Q: What does PBEsol give for lanthanum cobalt phosphide oxide (LaCoPO) (#129)?
A: The transport electron phonon coupling (carriers by spin, minority) is 0.15.